DFT results

r2SCAN gives the coherent twin interface on the (111) plane in cubic boron nitride (BN) in F-43m, #216 (rotation twin, n = 2×10²⁰ cm⁻³) a dilatation normal to the fault plane of 0.019 Å. r2SCAN gives the coherent twin boundary on (10-11) in Zr in P63/mmc (remark: rough) a dilatation normal to the fault plane of 0.07 Å. r2SCAN predicts that the intrinsic stacking fault (ISF) on (111) in cubic zinc telluride (ZnTe) in F-43m, #216 (3% compressive strain normal to the plane, including the work done against the constant normal stress) has a dilatation normal to the fault plane of 0.05 Å and an electron potential energy discontinuity at the fault, positive if higher on the cation-face side of -0.024 eV. r2SCAN gives the APB on (110) in cubic gallium(III) arsenide (GaAs) in F-43m, #216 (translated along the interface relative to the ideal geometry) a dilatation normal to the fault plane of 0.043 Å. r2SCAN gives the APB on (110) in cubic aluminium antimonide (AlSb) in F-43m, #216 (3% compressive strain normal to the plane, including the work done against the constant normal stress) a dilatation normal to the fault plane of 0.048 Å. r2SCAN predicts that the coherent twin interface on the (111) plane in cubic carborundum (SiC) in F-43m, #216 (rotation twin, 3% tensile strain normal to the plane, including the work done against that constant stress) has a dilatation normal to the fault plane of 0.007 Å and an electron potential energy discontinuity at the fault, positive if higher on the cation-face side of 0.091 eV.